{"compound": "Al1 In1 S3", "space_group": "No. 148", "system": "(10-10) facet, 7.3 Å film", "method": "DFT (LDA)", "ionization potential (IP) [eV]": 6.56}
{"compound": "Ge1 O8 Si3", "space_group": "No. 156", "method": "DFT (PBEsol)", "remark": "doubtful: the cell and its end members may not have kept one structure", "mixing energy relative to SiO2 and GeO2 in the P63/mmc structure [meV per atom]": 9.632}
{"compound": "Ge1 Mg2 N4 Si1", "space_group": "No. 7", "method": "DFT (LDA)", "m_e* [m₀]": 0.31}
{"compound": "Cd4 S3 Se1", "space_group": "No. 156", "method": "DFT (r2SCAN)", "unit cell dimension a [Å]": 4.207, "lattice parameter c [Å]": 13.72, "density ρ [g cm⁻³]": 4.933, "nearest-neighbor distance averaged over all atoms [Å]": 2.560, "mean Se–neighbor distance (4 nearest neighbors) [Å]": 2.632}
{"compound": "Hf1 N2 Ti1", "space_group": "No. 123", "system": "(110) facet, 8.8 Å film", "method": "DFT (LDA)", "density of states within about 0.2 eV of the Fermi energy [states/eV per atom]": 0.506}
{"compound": "L10 CoNi", "system": "(110) facet, 5.1 Å film", "method": "DFT (PBEsol)", "γ_surf [J/m^2]": 2.87}
{"compound": "S4 Sn1 Zr1", "space_group": "No. 10", "system": "2D slab, 2 layers", "method": "DFT (PBEsol)", "E_vac − E_CBM [eV]": 6.43}
{"compound": "MgCdZnTe3", "space_group": "P3m1", "method": "HSE06@PBE", "calculated band gap [eV]": 1.61}
{"compound": "Cu3Sn", "space_group": "P63/mmc", "system": "(0001) surface, 4.2 Å film", "method": "MS2", "remark": "doubtful: it includes the strain energy of another functional's geometry", "γ_surf [J/m^2]": 1.23}
{"compound": "NaGdO2", "space_group": "I41/amd", "system": "(001) surface, 8.0 Å film", "method": "DFT (PBE)", "γ_surf [J/m^2]": 0.64}
{"compound": "hexagonal MoTe2", "system": "neutral Te vacancy (V_Te), 24-atom cell", "method": "rev-vdW-DF2", "mean outward displacement of first-shell atoms from the defect site [Å]": -0.080, "largest displacement of a host atom [Å]": 0.099}
{"compound": "body-centered cubic Nb", "system": "(111) facet, 4.7 Å film", "method": "DFT (PBE)", "remark": "doubtful: it includes the strain energy of another functional's geometry", "γ_surf [J/m^2]": 2.39, "lab value": "Nb (Im-3m): mean surface energy = 2.21 J/m² (at melting point, in vacuum, zero creep)"}
{"compound": "In4Al2P3Sb3", "space_group": "Cm", "method": "DFT (PBE)", "arithmetic mean of the Voigt and Reuss shear moduli [GPa]": 24.60, "E_Hill [GPa]": 63.24, "Voigt-Reuss-Hill Poisson ratio ν_VRH": 0.285, "empirical-model Hv [GPa]": 3.715}
{"compound": "alpha2-Ti3Al", "system": "substitutional Ta impurity at the Ti site (Ta_Ti), under -2.25% of biaxial strain in the (0001) plane, 1 in 18", "method": "DFT (PBEsol)", "ΔE_sub [eV]": 0.21}
{"compound": "β-Sn3N4", "space_group": "No. 176", "system": "neutral Sn vacancy (V_Sn), 28-atom cell, N-rich", "method": "PET-OMat-S (machine-learned potential)", "energy of formation [eV]": 8.56}
{"compound": "Ge2 Si1 Sn1", "space_group": "No. 8", "method": "DFT (LDA)", "E_f [eV atom⁻¹]": 0.07}